- Sc2BaAs2O [P4/mmm]: r2SCAN meta-GGA per-atom electron population of the occupied Ba(5p) states 6.0, occupied Ba 5p band center relative to the Fermi level -13.89 eV, per-atom electron population of the occupied Sc(3d) states 1.6, occupied Sc 3d band center relative to the Fermi level -3.27 eV, per-atom electron population of the occupied As(4s) states 1.7, occupied As 4s band center relative to the Fermi level -10.36 eV
- Ca5Pd6P6 [Pmma]: r2SCAN meta-GGA mean atoms-in-molecules (AIM) charge on Ca 1.45 e, mean atoms-in-molecules (AIM) charge on Pd -0.48 e, mean atoms-in-molecules (AIM) charge on P -0.73 e
- GaMn [I41/amd]: r2SCAN meta-GGA per-atom electron population of the occupied Mn(3d) states 5.7, occupied Mn 3d band center relative to the Fermi level -2.50 eV, per-atom electron population of the occupied Ga(4s) states 1.2, occupied Ga 4s band center relative to the Fermi level -6.86 eV, per-atom electron population of the occupied Ga(4p) states 2.5, occupied Ga 4p band center relative to the Fermi level -3.74 eV
- VCsPS5 [P-1]: HSE06 hybrid DFT calculated Eg 1.49 eV
- SnI2O6F2 [P21]: r²SCAN+rVV10 average volume of tin atoms by Bader partitioning 9.6 Å³, average volume of iodine atoms by Bader partitioning 15.2 Å³, average volume of oxygen atoms by Bader partitioning 15.2 Å³, average volume of fluorine atoms by Bader partitioning 13.9 Å³
- C5H12F5N2P [Cc]: r²SCAN+rVV10 nearest-neighbour C–H distance 1.08 angstrom, nearest-neighbour C–N distance 1.33 angstrom, nearest-neighbour P–F distance 1.62 angstrom
- PtMnLi2O6 [C2]: r2SCAN meta-GGA principal component of the electric field gradient at the manganese site 0.70 ×10²¹ V/m², ηQ(Mn) 0.62, Mn quadrupolar coupling magnitude 5.56 MHz, max. NQR freq. (Mn) 1.57 MHz
- LaYCu2Bi4 [P4mm]: r²SCAN+rVV10 per-atom electron population of the occupied La(5d) states 2.3, occupied La 5d band center relative to the Fermi level -2.56 eV, per-atom electron population of the occupied La(4f) states 0.2, occupied La 4f band center relative to the Fermi level -1.55 eV, per-atom electron population of the occupied Y(4d) states 2.1, per-atom electron population of the occupied Cu(3d) states 9.8
- UCdRb2Se4 [P2/m]: HSE06 hybrid DFT calculated Eg^dir 2.53 eV
- Ca2Pd4Ga3Al [P-4m2]: r2SCAN meta-GGA C11 104 GPa, C12 84.1 GPa, C13 92.0 GPa, C33 132 GPa, C44 36.7 GPa, C66 34.6 GPa
- Na2ZnSi [Cmcm]: r2SCAN meta-GGA per-atom electron population of the occupied Zn(3d) states 10, occupied Zn 3d band center relative to the Fermi level -7.55 eV, per-atom electron population of the occupied Si(3p) states 4.0, occupied Si 3p band center relative to the Fermi level -1.76 eV
- GaNa3Br4 [Cmmm]: r²SCAN+rVV10 mh* along a 0.91 m_0, hole eff. mass (c direction) 2.9 m_0, effective hole mass parallel to b 4.2 m_0